Simulation summary

1. SnS2, sheet: r2SCAN+rVV10 ionization potential 7.08 eV
2. HgGeSe2, nanosheet, two layers, turned 180°, Se over Se: DFT-PBEsol (remark: doubtful) ionization potential 5.52 eV
3. PtSSe, nanosheet, two layers, parallel, S over Se: RPBE (remark: doubtful) ionization potential 4.86 eV
4. InGaSSe, nanosheet, two layers, turned 180°, Se over a hollow: PBEsol+D3 ionization potential 5.73 eV
5. stannic selenide, nanosheet, two layers, turned 180°, Se over Se: PBE+D3 ionization potential 5.76 eV
6. Sb2SeTe2, nanosheet: PBE+D3 (remark: doubtful) ionization potential 5.42 eV
7. ordered GaSe0.5S0.5, nanosheet: PBEsol+D3 (remark: doubtful) ionization potential 5.87 eV
8. BiSbSeTe2, nanosheet, two layers, turned 180°, Te over Se: DFT (LDA) (remark: doubtful) ionization potential 5.65 eV
9. PbHgTe2, sheet, two layers, turned 180°, Te over Te: DFT (LDA) (remark: doubtful) ionization potential 5.36 eV
10. SnSiCS, nanosheet, two layers, parallel, Sn over Sn: LAK (remark: doubtful) ionization potential 3.33 eV
11. WSSe, nanosheet: DFT (LDA) (remark: doubtful) ionization potential 5.33 eV
12. bismuth sulphide, nanosheet, two layers, parallel, S over a deeper S: r2SCAN+D3(BJ) ionization potential 6.36 eV